Calculated properties

At the r2SCAN level, orthorhombic SrPd$_5$Ge$_2$ (space group Immm, No. 71) shows a resistivity at 300 K of a square wire 8 nm wide in r2SCAN, with any correction for spin-orbit coupling of 20.0 μΩ cm, a Drude lifetime of the electrons at 300 K in r2SCAN, with any correction for spin-orbit coupling of 12.5 fs, a phonon-limited resistivity at 77 K by Ziman's formula in r2SCAN, with any correction for spin-orbit coupling of 4.48 μΩ cm, a plasma energy in r2SCAN, with any correction for spin-orbit coupling of 4.13 eV, a rise of the phonon-limited resistivity with temperature at 300 K in r2SCAN, with any correction for spin-orbit coupling of 0.349 % per K and a ratio of the highest to the lowest resistivity by direction in r2SCAN, with any correction for spin-orbit coupling of 3.16.
At the r2SCAN level, Ca3Rh4Ga4 (space group I-43m) shows a resistivity at 300 K of a square wire 8 nm wide in r2SCAN, with any correction for spin-orbit coupling of 136.0 μΩ cm, a Drude lifetime of the electrons at 300 K of 20.11 fs, a phonon-limited resistivity at 77 K by Ziman's formula in r2SCAN, with any correction for spin-orbit coupling of 13.00 μΩ cm, a plasma energy in r2SCAN of 1.84 eV, a rise of the phonon-limited resistivity with temperature at 300 K in r2SCAN, with any correction for spin-orbit coupling of 0.354 % per K and a ratio of the highest to the lowest resistivity by direction in r2SCAN, with any correction for spin-orbit coupling of 1.00.